DFT results

Q: What does HSE06 give for ordered Co<sub>3</sub>Ga<sub>2</sub>Sn<sub>1.5</sub>Ge<sub>0.5</sub> [C2] (remark: doubtful: it includes the strain energy of another functional's geometry)?
A: The E<sub>mix</sub> (ref. Co<sub>3</sub>Ga<sub>2</sub>Ge<sub>2</sub> and Co<sub>3</sub>Ga<sub>2</sub>Sn<sub>2</sub>, both Immm) is -14.71 meV/atom.